{"formula": "C16H38Cl2CuN6O8", "sg": "P-1, #2", "xc": "r²SCAN+rVV10", "energy above the convex hull [meV atom⁻¹]": 391, "E_coh per atom [eV atom⁻¹]": 3.99, "ρ [g/cm³]": 1.64}